DFT-r2SCAN predicts that the Sn_Si-Pt_Si associate in Si (total spin moment of 0 μB in the +2 charge state and 1 μB in the +1 charge state) (remark: one charge would lose its carrier to a band; from an extrapolated curve; such values missed their lab check) has a relaxation energy (charge +1, from the geometry of charge +2) of 0.11 eV and a Huang Rhys factor (charge +1, from the geometry of charge +2) of 7.7.